Simulation summary

According to DFT-r2SCAN, Cu2Ag (#129) has a theoretical bandgap of 0.0 eV.
At the DFT-HSE06 level, ScTiB4 (P6/mmm) (remark: doubtful: it includes the strain energy of another functional's geometry) shows a formation energy of -1.0 eV per atom.